First-principles data

HSE gives TbNaS₂ [R3̄m, #166] (remark: 4f levels left out) a calculated minimum direct band gap of 4.03 eV.
r2SCAN+rVV10 predicts that Zr₃CdSe₃S₄ [R3̄, #148] has a K0 of 42 GPa.